According to r2SCAN+rVV10, MnCsSe2 (I-4m2) has a ρ of 4.82 g/cm^3, an energy above the convex hull of competing phases of 149 meV/atom, an E_coh of 3.40 eV/atom and a DOS at E_F of 0.47 per eV per atom.
According to r²SCAN, TaCsF6 (P42/mcm) has a ρ of 4.26 g/cm^3, an energy above the convex hull of competing phases of 17 meV/atom and an E_coh of 5.26 eV/atom.